HSE run on CuAl2Se4 [P-42m, tetragonal], neutral Se monovacancy, 28-atom cell, chemical potentials of the pure elements (remark: doubtful: it includes the strain energy of another functional's geometry) finished: formation energy = 0.92 eV
GAM run on La3AgSnS7 [P63, hexagonal] finished: calculated widest gap near the Fermi level = 1.627 eV, calculated gap between filled and empty levels = 1.627 eV